Calculated properties

[ωB97M-V//ωB97X-D3(BJ)] the gas-phase dissociation SiCl(NH3)⁻ (in loosely held pieces) → Si(NH3) + Cl⁻ (remark: not checked against measurements): dissociation energy D_0 = 1.32 eV
[transition-state theory on optB88-vdW//r2SCAN+rVV10] W(110) (clean surface), reaction HfCp(NMe2)3 → C11H22HfN3* + H* (by C-H scission; HfCp(NMe2)3 = (cyclopentadienyl)tris(dimethylamido)hafnium) at a full inhibitor layer of 1,3-dimethylimidazol-2-ylidene (bound by IMe → C5H7N2* + ½ H2; 3.4 per nm²), less one molecule per cell,, in-plane cell area 1.48 nm², pressure of the gas 10 Pa (remark: not checked against measurements; assumes that the H is carried off; its electronic state is in doubt; with estimated vibrations): log10 of the net turnover frequency in s⁻¹ at 150 °C, neglecting competing reactions = 0.7, log10 of the net turnover frequency in s⁻¹ at 250 °C, neglecting competing reactions = -0.8, log10 of the net turnover frequency in s⁻¹ at 350 °C, neglecting competing reactions = -1.8
[r2SCAN+rVV10] amorphous SiO2 bearing 4.1 OH groups per square nanometer, C atom (in a molecule with no bond to the surface; bonded to 2 H and 2 C; one of 2 alike) of intact adsorbed tricarbonyl(1,3-cyclohexadiene)ruthenium, adsorbed at a surface density of 0.69 × 10¹⁴ per cm² (remark: one small patch, and a learned potential made the glass; the surface is metastable, as it has a lower form): shortest C–H bond length = 1.09 Å, maximum bond distance r_max(C–H) = 1.10 Å, minimum C–C bond length = 1.51 Å, longest C-C bond distance = 1.54 Å, perpendicular height above the outermost heavy atom of the adsorbate-free substrate = 0.9 Å
[PBE0-D3(BJ)/SMD//B3LYP-D4] aqueous GeH(GeH3)(SiH3)-SiH3 + HF2⁻ reaction (Ge–Si cleavage, SiGe cluster model), direct reaction in 1 M etchant without forming an adduct, 3 extra explicit solvent waters (remark: this method missed its lab check; ωB97M-V's barriers for Ge and SiGe are far above those from measured etch rates): Gibbs energy of activation at 25 °C taken as the largest increase from the reactants or any preceding minimum = 179.5 kJ/mol, log10 of the reaction rate per bond in 1/s from the Eyring equation at 25 °C with 1 M etchant = -18.7
[rev-vdW-DF2//r2SCAN+rVV10] thiophene adsorbed on amorphous Si3N4 with 4.3 NH2 and 4.3 NH per nm², coverage 0.86 per nm², intact (remark: not checked against measurements; one small patch, and a learned potential made the glass; the surface is metastable, as it has a lower form): adsorption energy E_ads (negative = exothermic) = -0.49 eV
[HISS] S vacancy with added 2 F near the interface of amorphous SiO2 on monolayer MoS2, 1.5 Å inside the MoS2 monolayer, measured from interface 1 (remark: one site in one model; one charge is only metastable; a nearby site is lower; a lower state of another sort isn't counted; the same calculation in HSE06 missed its lab check): E(+1/0) − E_v, 1L-MoS2 = -0.08 eV
[one-shot HSE06 on r2SCAN+rVV10 orbitals and geometries] a free-standing (111) film of 2 cation layers cut from polar orthorhombic (Pca21) ZrO2, polar axis c, with 4 H2O taken up on each face per 46 Å² cell (remark: not checked against measurements; includes the effect of the field from its faces' net charge): slab energy in excess of the bulk crystal and free H2O at 0 K, divided by the total area of both surfaces = -0.186 J/m2, total energy referenced to the bulk monoclinic (P21/c) crystal and isolated H2O molecules at T = 0 K = -70.5 meV per cation
[scalar-relativistic Hartree-Fock] Sb + Pb system (two neutral atoms in free space), pair energy minus the sum of the isolated-atom energies, lowest state found (remark: not checked against measurements; lacks spin-orbit coupling, which matters here): V(r = 1.2 Å) = 155.2 eV, V(r = 1.3 Å) = 101.6 eV, V(r = 1.4 Å) = 67.21 eV, V(r = 1.5 Å) = 44.85 eV, V(r = 1.6 Å) = 30.04 eV, V(r = 1.8 Å) = 13.33 eV
[optB86b-vdW on r2SCAN geometries] molybdenum (Im-3m), vacancy-mediated silver diffusion, substitutional on the Mo site, paired with V_Mo (remark: the same calculation in r2SCAN missed its lab check on differences between solutes): diffusion activation energy at the equilibrium vacancy concentration = 3.60 eV, activation energy for diffusion with a frozen-in vacancy concentration = 0.71 eV
[LAK on r2SCAN geometries] amorphous In-Ga-Zn oxide (In:Ga:Zn = 2:1:1), In atom (bonded to 5 O; 2.84 Å from the defect) at interstitial H (charge -1; as a hydroxyl; nearest metals Zn at 2.5 Å, Zn at 2.6 Å, Ga at 2.7 Å, In at 2.8 Å and Ga at 3.0 Å) (remark: such values missed their lab check, which had only other elements; a learned potential made the glass; the structure isn't a minimum in HSE06; metals trap two of the electrons, and in HSE06 such forms are almost never as stable as charge +1; includes a lasting rearrangement of the glass; the sign means little, as η is near 1): nuclear quadrupole interaction constant C_Q(¹¹⁵In) = -247 MHz
[LAK on r2SCAN geometries] low-density a-InGaZnO4 model with ρ = 4.75 g·cm⁻³, Zn atom (neighbours O at 1.90, 1.91 and 1.97 Å; H at 1.78 Å; nearest metal Zn at 2.78 Å; 1.78 Å from the defect) at an O vacancy holding one H (charge +1; as H on metal; the missing O was bonded to 1 In and 3 Zn; nearest metals Zn at 1.9 Å, In at 1.9 Å, Zn at 2.0 Å, Zn at 3.1 Å and Zn at 3.2 Å) (remark: such values missed their lab check; a learned potential made the glass): electric quadrupole interaction constant C_Q(⁶⁷Zn) = 25.7 MHz, electric-field-gradient (EFG) asymmetry η = 0.47
[r2SCAN+rVV10] tetragonal (P42/nmc) Hf0.5Zr0.5O2 with B on 6.25% of the cation sites and compensating vacancies on 1.56% of the O sites, stress-free, one quasi-random Hf15Zr15B2O63 cell (remark: this method missed its lab check; the tetragonal cell is distorted, and is tetragonal only on average): energy referenced to the polar Pca21 structure = -10.1 meV per formula unit